Simulation summary

formula; space group; system; method; remark; specific surface energy [J m-2]
MnFe4; Fmmm; (001) surface; r²SCAN; -; 2.12
Fe21Mn2B6 (100); Fm-3m, cubic; -; r²SCAN; -; 2.61
half-Heusler GaLiSi (100); -; -; r²SCAN; may be polar; 0.94
anticotunnite lithium oxide (001); -; -; r²SCAN; -; 0.71
Be2ZnTe3 (312); Imm2, orthorhombic; -; r²SCAN; -; 0.39
RhCoCa3O6 (11-20); R-3c, rhombohedral; -; r²SCAN; -; 1.04
cubic double perovskite OsScBa2O6 (100); -; -; r²SCAN; -; 1.39
In2TeSe (0001); P-6m2, hexagonal; -; r²SCAN+rVV10; -; 0.13
Pb6CaSr (001); P4/mmm, tetragonal; -; r²SCAN; -; 0.47
Fe4ThB (0001); P6/mmm, hexagonal; -; r²SCAN; -; 2.19
diphosphorus tetrachloride (P2Cl4); P-1, triclinic; (011) slab; r²SCAN+rVV10; -; 0.11
Mn6ScGe6 (10-10); P6/mmm, hexagonal; -; r²SCAN; -; 1.44
Pd5Mn (11-21); P-62m, hexagonal; -; r²SCAN; -; 1.61
NiMoP8 (11-20); P-31c, trigonal; non-spin-polarized; r²SCAN; -; 1.12
Mn2Pd5Sn; Pbam; (010) surface; r²SCAN; -; 1.48
AlFe8Ta2Ti (01-13); P3m1, trigonal; -; r²SCAN; -; 2.60
PdNi (0001); R-3m, rhombohedral; -; r²SCAN; -; 1.78
Ir3Si2 (10-11); P-3m1, trigonal; -; r²SCAN; -; 2.28
scheelite-type KTcO4; I41/a; (101) surface; r²SCAN; -; 0.22
scandium zirconate (Sc4Zr3O12); P-1, triclinic; (10-1) slab; r²SCAN; -; 1.16
Ti5Co; Cmcm; (110) surface, no spin; r²SCAN; -; 2.10
GaCoFe3 (11-20); R-3m, rhombohedral; -; r²SCAN; -; 2.15
Sc2CuSi2; P4/mbm; (211) surface; r²SCAN; -; 1.49
SrSi7N10 (011); Pc, monoclinic; -; r²SCAN+rVV10; may be polar; 2.45
GaS2H (210); Pna2_1, orthorhombic; -; r²SCAN; -; 0.23
GaZr2 (312); I4/mcm, tetragonal; -; r²SCAN; -; 1.85
MgMn8Si10O30; P1; (01-1) surface; r²SCAN; -; 0.68
SnCoSc (210); Pnma, orthorhombic; -; r²SCAN; -; 1.40
CdHg3S4 (114); I-42m, tetragonal; -; r²SCAN+rVV10; -; 0.41
double perovskite strontium nickel molybdate (101); I4/m, tetragonal; -; r²SCAN+U; -; 1.19
CsAsCl4 (110); P2_1, monoclinic; -; r²SCAN; -; 0.12
Ge5Si11; P1; (001) surface; r²SCAN; may be polar; 1.43